| Formula | Symmetry | Case | Theory | Remark | Result | expt. |
|---|---|---|---|---|---|---|
| Cd2Zn2SeTe3 | No. 156 | - | DFT-r2SCAN | - | conduction-band effective mass 0.11 m_e | - |
| LaAg2Al3 intermetallic | No. 191 | - | PET-OMAD-S (machine-learned potential) | - | elastic stiffness coefficient c44 43.58 GPa; Poisson's ratio (Hill) 0.265; polycrystalline longitudinal sound velocity 4.801 km/s; shear sound speed (polycrystalline) 2.714 km/s; elastic-constant Debye temperature TD 334.6 K | - |
| cubic Mg2Si | - | under uniaxial strain of +1% in the [111] direction | vdW-DF3-opt2 | - | E_strain 0.676 meV/atom; σ (uniaxial, tension positive) 1.038 GPa | - |
| Li4Cu intermetallic | No. 139 | - | MACE-MPA-0 (machine-learned potential) | - | elastic stiffness coefficient c44 13.23 GPa; Poisson's ratio (Hill) 0.314; polycrystalline longitudinal sound velocity 4.040 km/s; shear sound speed (polycrystalline) 2.103 km/s; elastic-constant Debye temperature TD 273.5 K | - |
| platinum sulfide PtS | No. 84 | - | DFT-r2SCAN | - | computed bandgap energy 0.5 eV | PtS (tetragonal, B17, P42/mmc): optical gap = 0.8 eV (polycrystal) |
| Ag2InSn3 intermetallic | No. 42 | - | PET-OMat-S (machine-learned potential) | - | formation enthalpy 0.0 eV/atom | - |
| SrCaNCl | P63mc | - | DFT-PBEsol | without LO-TO splitting | highest Γ-point phonon frequency 481 1/cm | - |
| TiIr2In | Fm-3m | - | DFT-r2SCAN | - | average volume per atom 16 Å3/atom | - |
| Al2NP | R3m | - | PET-OMat-S (machine-learned potential) | without LO-TO splitting | highest Γ-point phonon frequency 631 1/cm | - |
| La2Ga2O2Se3S | No. 26 | - | DFT-PBEsol | - | Hill-averaged shear modulus GH 37.33 GPa; E_VRH 96.30 GPa; highest Γ-point phonon frequency of the simulation cell 657.5 1/cm; energy relative to the composition-weighted average of LaGaOS2 and LaGaOSe2 in their Pbcm forms 7.402 meV/atom; Poisson's ratio (Hill) 0.290; polycrystalline longitudinal sound velocity 4.524 km/s | - |
| Li6H5F | No. 12 | - | HSEsol | - | computed bandgap energy 4.8 eV | - |
| Li4Cl3Br | No. 221 | +2.4% biaxial strain in (001), no Poisson relaxation | DFT-HSE06 | - | computed smallest direct gap 7.013 eV; E_strain 4.241 meV/atom; average in-plane normal stress (+ tensile, − compressive) 1.487 GPa | - |
| scandium gold silicide ScAu2Si2 | No. 139 | - | HISS | - | mean density of states in a window of roughly ±0.2 eV centred on EF 0.181 states/eV per atom | - |
| In3Ga2AsP4 | R3m | - | HISS | - | computed smallest direct gap 1.258 eV | - |
| HfSc3Ta4Ga4 intermetallic | No. 107 | under uniaxial strain of -4.5% in the [100] direction | DFT-PBEsol | without LO-TO splitting | highest Γ-point phonon frequency 282 1/cm | - |
| Cd4TeSe3 | No. 215 | - | PET-OMat-S (machine-learned potential) | - | energy relative to the composition-weighted average of CdTe and CdSe in their F-43m forms 9.612 meV/atom | - |
| tungsten ruthenium nitride WRu3N4 | No. 156 | - | PET-OMat-S (machine-learned potential) | - | formation enthalpy 0.2 eV/atom | - |
| NiBi2 intermetallic | No. 12 | under uniaxial strain of +2.4% in the [001] direction | DFT-PBEsol | - | lowest optical phonon frequency at Γ (imaginary shown as negative) 51.73 1/cm | - |
| SiSbH | No. 156 | - | DFT (LDA) | - | computed bandgap energy 1.3 eV | - |
| Mg2GeSiAs4 | No. 121 | - | PET-MAD-S 1.6 (machine-learned potential) | - | formation enthalpy -0.3 eV/atom | - |
| Be3N2 | P63/mmc | +2.4% biaxial strain in the (0001) plane, other dimensions held | DFT-PBEsol | - | E_strain 13.92 meV/atom; average in-plane normal stress (+ tensile, − compressive) 12.98 GPa | - |
| scandium indium yttrium nitride Sc2InY3N6 | No. 164 | - | PET-OMAD-S+D3(BJ) (machine-learned potential) | - | lowest optical phonon frequency at Γ (imaginary shown as negative) 79.61 1/cm; orientation-averaged phonon thermal conductivity at 300 K 10.54 W m-1 K-1; lattice contribution to the thermal conductivity normal to the c axis at 300 K 11.61 W m-1 K-1; lattice thermal conductivity parallel to c (300 K) 8.408 W m-1 K-1; isotopically pure lattice thermal conductivity κ_pure at 300 K, averaged over x, y and z 10.54 W m-1 K-1 | - |
| In3Al4P4As3 | No. 160 | - | PET-OMat-S (machine-learned potential) | - | bulk modulus 64 GPa | - |
| barium zirconium phosphide BaZrP2 | No. 166 | - | DFT (LDA) | - | formation enthalpy -1.2 eV/atom | - |